We ran DFT (r2SCAN) on PbGe (space group P63mc) (remark: doubtful; metallic, and in good metals electrons carry most of the heat; the lattice part leaves out scattering by electrons, so may be too high) and found that its lattice thermal conductivity along the c axis at 300 K is 15.42 W/(m K).
When Y2Sc2CAs2 (space group I4/mmm) is calculated with DFT (PBEsol), the density of states within about 0.2 eV of the Fermi level is 0.838 states/eV per atom, the shear modulus (Hill average) is 58.85 GPa, the Young's modulus (Hill average) is 147.0 GPa, the elastic constant C11 is 208.4 GPa, the elastic constant C12 is 37.09 GPa and the elastic constant C13 is 46.29 GPa.
We ran DFT (PBEsol) on orthorhombic BaSrPd2Al4 (space group No. 38) and found that its elastic Debye temperature is 292.6 K.
When hexagonal La2PdCuGe2 (space group No. 187) (fixed La2NiCuGe2 cell) is calculated with DFT (r2SCAN), the mean distance to the nearest neighbour is 2.691 Å and the mean distance from the Pd site to its 3 nearest neighbours is 2.424 Å.
We ran DFT (PBEsol) on tetragonal YSc2GaO (space group No. 123) and found that its bulk modulus is 105 GPa.
When monoclinic TaW2C2 (space group No. 12) is calculated with mBEEF, the density of states within about 0.4 eV of the Fermi level is 0.381 states/eV per atom.
When trigonal Pb5SnS4Se2 (space group No. 164) is calculated with r2SCAN+rVV10 (remark: doubtful), the mean electron effective mass is 0.14 m_e.
When monoclinic AlTlBiAsTe4 (space group No. 10) is calculated with DFT (PBEsol), the density of states within about 0.4 eV of the Fermi level is 0.307 states/eV per atom, the shear modulus (Hill average) is 25.48 GPa, the Young's modulus (Hill average) is 63.61 GPa, the highest zone-centre vibration of the computed cell is 152.8 cm⁻¹, the Poisson's ratio (Hill average) is 0.248 and the longitudinal speed of sound in a polycrystal is 3.236 km/s.
We ran SCAN on rhombohedral AuSn (space group No. 166) (remark: doubtful: it includes the strain energy of another functional's geometry) and found that its energy relative to the P63/mmc structure is 31.39 meV/atom.
We ran DFT (PBEsol) on triclinic RbPbSbBr5Cl (space group No. 1) and found that its mean electron effective mass is 0.61 m_e.
We ran DFT (r2SCAN) on tetragonal BaIn2Ga2 (space group No. 139) (under biaxial strain of +3.6% in the (110) plane) (remark: doubtful) and found that its lowest optical phonon at the zone centre (negative if imaginary) is 43.05 cm⁻¹.
We ran DFT (r2SCAN) on tetragonal Pb3SnSeTe3 (space group No. 123) (under biaxial strain of +3% in the (001) plane) and found that its lattice constant a is 4.669 Å, its lattice constant c is 12.79 Å, its density is 7.156 g/cm³, its mean distance to the nearest neighbour is 3.168 Å, its shortest distance from Te to its first shell of neighbours is 3.177 Å and its longest distance from Te to its first shell of neighbours is 3.304 Å.
We ran r2SCAN+rVV10 on monoclinic ZnSbO2F (space group No. 11) and found that its volume is 13.2 Å³/atom.
We ran DFT (PBEsol) on Ru2Si3 (space group I4/mmm) and found that its net magnetic moment is 0.12 μB/atom.
We ran r2SCAN+D3(BJ) on In4SiGe3O14 (space group P1) (remark: doubtful: the cell isn't fully relaxed) and found that its hole mass (harmonic mean over directions) is 1.716 m_e and its energy of mixing from In2Si2O7 and In2Ge2O7 in the P21/c structure is 3.706 meV/atom.
When orthorhombic AgCoIn2Bi2 (space group No. 22) is calculated with PET-OMat-S (machine-learned potential), the bulk modulus is 62 GPa.